crystal; method; remark; result
c-CCHCHCHCH/Ni(111); optB88-vdW//rev-vdW-DF2; the same calculation in rev-vdW-DF2 missed its lab check; E_f (vs. CH4(g), H2(g)) 5.46 eV
Ti(NH) adsorbed on TiN(100) exposing both N and Ti atoms; optB88-vdW//rev-vdW-DF2; the same calculation in rev-vdW-DF2 missed its lab check; formation energy relative to Ti(s), NH3(g) and H2(g) 0.53 eV
Pt(111) with adsorbed COOH; r²SCAN+rVV10//rev-vdW-DF2; the same calculation in rev-vdW-DF2 missed its lab check; reaction energy to form it from the gases H2O, CH4 and H2 1.36 eV
Ru(0001) with adsorbed NH2N; optB88-vdW//rev-vdW-DF2; the same calculation in rev-vdW-DF2 missed its lab check; E_f (vs. NH3(g), H2(g)) 0.51 eV